Calculated properties

Sn₄SSeTe₂ (P4/mmm); DFT (PBEsol); volume: 28.3 Å³/atom
Mn4Bi3 (C2/m); r2SCAN meta-GGA (remark: doubtful); energy of formation: 0.00 eV/atom
C₈H₁₂S₄ (P-1), at 1 GPa; rVV10; calculated smallest direct gap: 1.300 eV
Ag₃SbO₄ (P-43n); r2SCAN meta-GGA; density of states within about 0.4 eV of the Fermi level: 0.387 states/eV per atom
AuNa₂K₃O₂Te (P-4m2), -2% biaxial strain in the (001) plane; r2SCAN+D4; hole mass (harmonic mean over directions): 1.429 m_e; energy relative to the unstrained cell: 4.043 meV/atom; mean in-plane stress, positive in tension: -1.270 GPa
InNiRhMn (Pmmm); DFT (PBEsol); volume: 14.2 Å³/atom
ReW₂SSe₅ (Cm), -1.5% biaxial strain in the (001) plane; r2SCAN+D3(BJ); lattice constant a: 5.593 Å; lattice constant b: 9.621 Å; lattice constant c: 6.786 Å; density: 9.246 g/cm³; mean distance to the nearest neighbour: 2.456 Å; shortest distance from Re to its first shell of neighbours: 2.362 Å
GePt₂S₄Se₂ (P3m1); DFT-LDA (remark: doubtful: it includes the strain energy of another functional's geometry); energy of formation: -0.39 eV/atom